Simulation summary

- pristine Ta(110), surface Ta atom (bonded to 10 Ta, and to 2 F of the adsorbate; level with the adsorbate-free surface's top heavy atom) beside reacted WF6 (split into F4W (on Ta) and 2 × F (on Ta)), coverage = 0.81/nm2: r²SCAN+rVV10 (remark: other products may be lower) length of the shortest tantalum–tantalum bond 2.79 Å, longest Ta–Ta bond 3.30 Å, shortest Ta–F_ads bond distance 2.17 Å, longest surface–adsorbate Ta–F bond 2.20 Å